Task: estimate the rev-vdW-DF2 on r²SCAN+rVV10 geometries result for the reaction Zn-O + H2O → Zn-OH + H-O of one molecule with one Zn-O bond in vitreous InGaZnO$_{4}$ (for one 1.97 Å Zn–O bond chosen for a low-energy transition state, attacked Zn bonded to 4 O, leaving O bonded to 2 Zn and 2 In at 84°, 113° and 166° to that bond) (remark: barely checked against measurements; a learned potential made the glass; other bonds change too; probably about 0.2 eV too low, to judge by coupled cluster on molecules; the search is unsure in glasses with a metal; includes the molecule's move from another atom, where it may react more easily; the attacked bond doesn't fully break).
Answer: energy barrier relative to the most stable pre-reaction complex at the bond 0.37 eV

Task: estimate the transition-state theory on r²SCAN+rVV10 result for the reaction O-H* + Ru(tmm)(CO)3 → O-Ru(CO)3(tmm·H)* (Ru(tmm)(CO)3 = tricarbonyl(trimethylenemethane)ruthenium) at a full inhibitor layer of (dimethylamino)trimethylsilane (bound by SiMe3(NMe2) + H* → SiC3H9* + C2H7N; 2.5 per nm²) on amorphous HfO2 with 6.7 OH per nm² (1.19 nm² cell, gas at 10 Pa) (remark: not checked against measurements; from a constrained structure, not a true saddle; one patch of a glass that a learned potential made; the product can fall back, so it assumes a further step that takes 1 s; with estimated vibrations).
Answer: log10 of the site-normalised net rate (s⁻¹) at 150 °C, parallel reactions not considered -21.2, log10 of the site-normalised net rate (s⁻¹) at 250 °C, parallel reactions not considered -19.9 and log10 of the site-normalised net rate (s⁻¹) at 350 °C, parallel reactions not considered -19.0

Q: What does r²SCAN+rVV10 give for N adatom on a bare Ru(0001) slab (coverage of 0.99 nm⁻²) (remark: this method missed its lab check)?
A: The adsorption energy (negative if bound) is -6.12 eV and the adsorption energy E$_{ads}$, with ½ E(N$_{2}$) as the adsorbate reference is -1.33 eV.

Q: What does HSE06 on r²SCAN geometries give for an O atom (bonded to 2 In, 1 Ga and 1 Zn at 1.89 to 2.12 Å) in amorphous In-Ga-Zn-O (In:Ga:Zn = 5:1:3) (no defects, quench #3) (remark: such values missed their lab check; a learned potential made the glass; the sign means little, as η is near 1)?
A: The ¹⁷O quadrupole coupling constant (C_Q) is -2.60 MHz.

Q: What does transition-state theory on optB88-vdW//r²SCAN+rVV10 give for the reaction Hf(NMe2)4 → Hf(NMe2)3* + NMe2* (Hf(NMe2)4 = tetrakis(dimethylamido)hafnium) at a full inhibitor layer of iodoethane (bound by EtI → C2H5* + I*; 2.7 per nm²) on clean Cu(111) (surface cell area 1.48 nm², p = 10 Pa) (remark: not checked against measurements; an unconfirmed saddle; the inhibitors move aside, over an unknown barrier; with estimated vibrations)?
A: The log10(k/s⁻¹) from the adsorbed state at 250 °C is -6.5.

Task: estimate the r²SCAN with spin–orbit coupling result for tetragonal BaAg$_{2}$As$_{2}$ (I4/mmm) (DFT-r2SCAN optimised crystal structure).
Answer: average carrier speed at the Fermi level 4.62 ×10⁵ m/s

Q: What does r²SCAN+rVV10 give for HF(ads) on a-SiO$_{2}$, Si-CH$_{3}$ site density 4.1 /nm² (molecular adsorption, coverage 0.69 nm⁻²) (remark: one small patch, and a learned potential made the glass)?
A: The E$_{def}$(surface) is 0.05 eV, the E$_{def}$(adsorbate) is 0.02 eV, the interaction energy of the deformed adsorbate and surface is -0.55 eV, the nonlocal dispersion component of E$_{ads}$ is -0.10 eV, the zero-point vibrational energy difference upon adsorption is 0.08 eV and the top harmonic vibrational wavenumber of the adsorbate is 3559 cm⁻¹.

Q: What does rev-vdW-DF2 give for the reaction CH2N* → HCN* + H* on Al-terminated θ-CuAl2(001) (remark: not checked against measurements; the surface itself rearranges)?
A: The surface reaction energy ΔE, each adsorbate in its own cell is 0.90 eV.